Simulation summary

According to HSE06, Y4Sc3(1 1 0) surface (space group I4/mmm, No. 139) (12.1 Å film) has a calculated bandgap energy of 0.00 eV.